Computed values

Formula, Case, Method, Remark, "Maximum ΔEB(Zn 2p) over 15 Zn-occupied sites, referenced to the mean for Zn in the defect-free film [eV]", Zn 2p ΔBE spread (1σ over the 15 selected sites that are Zn) [eV], "Site-averaged Zn 2p CLS in 2-fold oxygen coordination (6 sites, site BE minus mean Zn BE in the defect-free film) [eV]", "Site-averaged Zn 2p CLS in 3-fold oxygen coordination (8 sites, site BE minus mean Zn BE in the defect-free film) [eV]"
low-density amorphous structure of InGaZnO4 at 5.24 grams per cubic centimetre, metal with a share of the trapped electrons at an O vacancy (charge 0), HSE06 ΔSCF on r2SCAN geometries, not checked against measurements; a learned potential made the glass; some sites aren't minima in HSE06; some sites include a lasting rearrangement of the glass, 0.65, 0.37, 0.33, -0.13